First-principles data

ZnEuPH in P63mc by DFT-r2SCAN -> Eu 5d projected DOS at the Fermi level (states/eV per Eu atom) 0.098, Eu 4f projected DOS at the Fermi level (states/eV per Eu atom) 0.64, Zn 3d projected DOS at the Fermi level (states/eV per Zn atom) 0.002, P 3p projected DOS at the Fermi level (states/eV per P atom) 0.036, H 1s projected DOS at the Fermi level (states/eV per H atom) 0.007
Zn4PtNi2 in I4/mmm by DFT-r2SCAN -> Ni 3d projected DOS at the Fermi level (states/eV per Ni atom) 0.44, Pt 5d projected DOS at the Fermi level (states/eV per Pt atom) 0.082, Zn 3d projected DOS at the Fermi level (states/eV per Zn atom) 0.007
VNi2AgSe4 in P-42m by DFT-r2SCAN -> Ag 4d projected DOS at the Fermi level (states/eV per Ag atom) 0.036, Ni 3d projected DOS at the Fermi level (states/eV per Ni atom) 0.97, V 3d projected DOS at the Fermi level (states/eV per V atom) 0.50, Se 4p projected DOS at the Fermi level (states/eV per Se atom) 0.20
InAu5Sc6 in Immm by DFT-r2SCAN -> Sc 3d projected DOS at the Fermi level (states/eV per Sc atom) 0.77, Au 5d projected DOS at the Fermi level (states/eV per Au atom) 0.091, In 5s projected DOS at the Fermi level (states/eV per In atom) 0.033, In 5p projected DOS at the Fermi level (states/eV per In atom) 0.37